We ran PBEsol on Y7Pt3 [P63mc] (remark: the magnetic order is undecided) and found that its magnetic moment is 0.1 μB per atom.
When B4 Ca1 Re1 [Cmmm, #65] is calculated with r2SCAN, the magnetic moment is 0.0 μB per atom.
We ran r2SCAN+U+rVV10 on ilmenite-type sodium manganese trichloride (remark: the magnetic order is undecided) and found that its magnetic moment is 0.0 μB per atom.
When As1 Cs2 P2 [Fmmm, #69] is calculated with r2SCAN, the magnetic moment is 0.0 μB per atom.